- a shorted capacitor of polar (Pca21) Hf0.5Zr0.5O2 (001) between Ta(110) electrodes, 8 cation planes thick, ordered alloy, bcc Ta strained to fit the film, abrupt single-domain model, polarization counted from cubic fluorite, polarized from bottom to top, with one O moved from the film's outermost layer into the electrode at the bottom interface, one per 79 Å², neutral cell: r²SCAN+rVV10 (remark: not checked against measurements) number of electrons donated by the defect to the bottom electrode's own atoms (Bader analysis) -0.52, defect-to-top-electrode electron transfer (Bader, electrode atoms only) -0.06, net Bader charge of the moved O -1.40 e, moved O depth into the electrode from its first metal plane 1.07 angstrom